DFT results

compound & case & functional & remark & potential energy (relative to the slab at rest and the projectile far away) [eV] \\
\hline
hydroxylated monoclinic-HfO2(-111) carrying 2.3 terminal and 2.3 bridging OH/nm², after 4.6/nm² substitutions of F for OH & one impact of a neutral 25 eV Ar atom, θ_i = 0°, b = 1.81 Å from O at −0.2 Å and 0.91 Å from O at −1.0 Å relative to the top, T_slab = 0 K, at max force on the projectile & RPBE on r2SCAN geometries & not checked against measurements; one trajectory, not a mean & 15.49 \\
clean Si(100) surface with the p(2×2) buckled-dimer reconstruction & one impact of a neutral 25 eV Ne atom, snapshot at peak force on a projectile launched straight down at a 0 K slab, toward a spot 0.1 Å from the highest Si atom, on a line 0.10 Å from a top Si and 1.82 Å from another Si 1.4 Å below the top & r2SCAN+rVV10 on r2SCAN geometries & not checked against measurements; one trajectory, not a mean & 13.90 \\
rearranged form of amorphous Si3N4 with NH2 and NH & one impact of a neutral 5 eV Cl atom, incident along the normal, aimed at a point 0.1 Å from the highest Si atom, on a line that passes 0.60 Å from H 0.7 Å above the top and 0.66 Å from N at the top, slab at 0 K, at the moment of the greatest force on the projectile & r2SCAN & not checked against measurements; one trajectory, not a mean; a learned potential made the glass & 2.86 \\
clean (100) surface of MgO & one impact of a neutral 35 eV Ar atom, incident along the normal, aimed at a point 0.1 Å from the highest Mg atom, on a line that passes 0.10 Å from Mg at the top and 0.09 Å from O 2.1 Å below the top, slab at 0 K, at the moment of the greatest force on the projectile & PBEsol on r2SCAN geometries & not checked against measurements; one trajectory, not a mean & 14.98 \\
HCl-dosed α-quartz SiO2(0001) (9.7 geminal silanols nm⁻², 5.6 HCl nm⁻²) & one impact of a neutral 25 eV Ar atom, θ = 0°, impact point 0.1 Å from the uppermost Si atom, impact parameter 1.22 Å to an Cl at +0.6 Å and 0.10 Å to an Si at −1.1 Å relative to the top, T_s = 0 K, at the instant of maximum projectile force & RPBE on r2SCAN geometries & not checked against measurements; one trajectory, not a mean & 7.79 \\
adsorbate-free Cu(111) & one impact of a neutral 25 eV Xe atom, normal incidence, impact line 0.71 Å from one top Cu atom and 1.90 Å from another top Cu atom, slab at 0 K, at peak force on the projectile & PBEsol on r2SCAN geometries & not checked against measurements; one trajectory, not a mean & 8.43 \\
single MoS2 sheet & one impact of a neutral 25 eV F atom, normal incidence, impact line 1.44 Å from one top S atom and 1.89 Å from another top S atom, slab at 0 K, at peak force on the projectile & PBEsol on r2SCAN geometries & not checked against measurements; one trajectory, not a mean & 4.43 \\